Q: What does rev-vdW-DF2 give for N2H4 on EtCp-precovered Ir(211) (1.6 EtCp/nm²) (cell cross-section 1.82 nm^2) (remark: this method missed its lab check on clean surfaces; the clean surface's cell may differ in width)?
A: The change in adsorption energy from the clean surface (positive if weaker) is 0.44 eV.